Task: estimate the RPBE result for a single Rh atom adsorbed on Ta(100) (remark: the same calculation in r2SCAN+rVV10 missed its lab check on metal adatoms).
Answer: adsorption energy from the free atom (negative if bound) -6.657 eV

Q: What does RPBE give for an isolated Mo adatom on one Al layer pseudomorphic with Ru(0001) (remark: the same calculation in r2SCAN+rVV10 missed its lab check on metal adatoms; functionals disagree on its spin; the added element's arrangement is assumed)?
A: The adsorption energy from the free atom (negative if bound) is -2.795 eV.

Task: estimate the RPBE result for a single Cu adatom on the Mo(110) surface whose outermost layer is one-quarter Ni (remark: the same calculation in r2SCAN+rVV10 missed its lab check on metal adatoms; the added element's arrangement is assumed).
Answer: adsorption energy from the free atom (negative if bound) -3.023 eV

Q: What does PBEsol give for an isolated Co adatom on strained Cu(111) (in-plane εxx = εyy = −1.5%) (remark: the same calculation in r2SCAN+rVV10 missed its lab check on metal adatoms)?
A: The adsorption energy from the free atom (negative if bound) is -3.290 eV.

Q: What does RPBE give for a single Mo adatom on the W(110) surface whose outermost layer is one-quarter Co (remark: the same calculation in r2SCAN+rVV10 missed its lab check on metal adatoms; the added element's arrangement is assumed)?
A: The adsorption energy from the free atom (negative if bound) is -5.147 eV.

Q: What does rev-vdW-DF2 give for one Ti atom adsorbed on clean p(2×2)-reconstructed Si(100) with asymmetric dimers (remark: the same calculation in r2SCAN+rVV10 missed its lab check on metal adatoms)?
A: The adsorption energy from the free atom (negative if bound) is -5.411 eV.

Q: What does RPBE give for a single Ru adatom on the Co(0001) surface whose outermost layer is one-quarter Si (remark: the same calculation in r2SCAN+rVV10 missed its lab check on metal adatoms; the added element's arrangement is assumed)?
A: The adsorption energy from the free atom (negative if bound) is -4.173 eV.

Task: estimate the RPBE result for a single Ru adatom on C-covered Rh(111) (θ_C = 0.25 ML) (remark: the same calculation in r2SCAN+rVV10 missed its lab check on metal adatoms; the adatom is metastable, as it's lower once it enters or rearranges the surface; the added element's arrangement is assumed).
Answer: adsorption energy from the free atom (negative if bound) -6.554 eV

Task: estimate the rev-vdW-DF2 result for an isolated Hf atom on a single MoS2 layer (remark: the same calculation in r2SCAN+rVV10 missed its lab check on metal adatoms; the adatom is metastable, as it's lower once it enters or rearranges the surface).
Answer: adsorption energy from the free atom (negative if bound) -2.901 eV